DFT results

At the HSE06 with spin–orbit coupling level, holes in HfPtGe (space group Pnma) shows a thermopower S with 1e+18 carriers/cm³ at room temperature of -12 μV K⁻¹, a thermopower S with 1e+19 carriers/cm³ at room temperature of -10 μV K⁻¹, a thermopower S with 1e+20 carriers/cm³ at room temperature of 16 μV K⁻¹ and a thermopower S with 1e+21 carriers/cm³ at room temperature of 42 μV K⁻¹.

According to r2SCAN with spin–orbit coupling, electrons in K₆MgO₄ (space group P6₃mc) has a thermopower S with 1e+18 carriers/cm³ at room temperature of -421 μV K⁻¹, a thermopower S with 1e+19 carriers/cm³ at room temperature of -230 μV K⁻¹, a thermopower S with 1e+20 carriers/cm³ at room temperature of -79 μV K⁻¹ and a thermopower S with 1e+21 carriers/cm³ at room temperature of -16 μV K⁻¹.

According to r2SCAN with spin–orbit coupling, electrons in AgMg₂InSe₄ (space group I4̄2m) has a thermopower S with 1e+18 carriers/cm³ at room temperature of -272 μV K⁻¹, a thermopower S with 1e+19 carriers/cm³ at room temperature of -106 μV K⁻¹ and a thermopower S with 1e+20 carriers/cm³ at room temperature of -28 μV K⁻¹.

According to HSE06 with spin–orbit coupling, holes in 4H-aluminum nitride has a thermopower S with 1e+18 carriers/cm³ at room temperature of 579 μV K⁻¹, a thermopower S with 1e+19 carriers/cm³ at room temperature of 383 μV K⁻¹, a thermopower S with 1e+20 carriers/cm³ at room temperature of 203 μV K⁻¹ and a thermopower S with 1e+21 carriers/cm³ at room temperature of 107 μV K⁻¹.

At the HSE06 with spin–orbit coupling level, holes in Zn₂GeSiN₄ (space group I4̄2m) shows a thermopower S with 1e+18 carriers/cm³ at room temperature of 650 μV K⁻¹, a thermopower S with 1e+19 carriers/cm³ at room temperature of 452 μV K⁻¹, a thermopower S with 1e+20 carriers/cm³ at room temperature of 258 μV K⁻¹ and a thermopower S with 1e+21 carriers/cm³ at room temperature of 104 μV K⁻¹.

At the HSE06 with spin–orbit coupling level, holes in Zn₈TeSe₇ (space group F4̄3m) shows a thermopower S with 1e+18 carriers/cm³ at room temperature of 485 μV K⁻¹, a thermopower S with 1e+19 carriers/cm³ at room temperature of 290 μV K⁻¹, a thermopower S with 1e+20 carriers/cm³ at room temperature of 120 μV K⁻¹ and a thermopower S with 1e+21 carriers/cm³ at room temperature of 38 μV K⁻¹.

At the r2SCAN with spin–orbit coupling level, holes in Cu₂HgGeTeSe₃ (space group Cm) (remark: The undoped crystal's own electrons and holes change the coefficient by 10 μV/K or more up to 10¹⁹ per cm³ at 300 K, up to 10²⁰ at 600 K and up to 10²⁰ at 900 K, and the second set's often at heavier doping and lower temperature too. Those values, of which some even have their sign reversed, hang on the overlap, and on giving electrons and holes the same relaxation time. r2SCAN can close a real gap. HSE06 gives these bands a gap of 0.38 eV) shows a thermopower S with 1e+18 carriers/cm³ at room temperature of -38 μV K⁻¹, a thermopower S with 1e+19 carriers/cm³ at room temperature of 23 μV K⁻¹, a thermopower S with 1e+20 carriers/cm³ at room temperature of 115 μV K⁻¹ and a thermopower S with 1e+21 carriers/cm³ at room temperature of 56 μV K⁻¹.

According to r2SCAN with spin–orbit coupling, holes in sodalite-type Sr₄Al₆O₁₂Se (remark: The holes are so heavy that they may hop rather than move in bands, which the calculation assumes) has a thermopower S with 1e+18 carriers/cm³ at room temperature of 783 μV K⁻¹, a thermopower S with 1e+19 carriers/cm³ at room temperature of 584 μV K⁻¹, a thermopower S with 1e+20 carriers/cm³ at room temperature of 385 μV K⁻¹ and a thermopower S with 1e+21 carriers/cm³ at room temperature of 179 μV K⁻¹.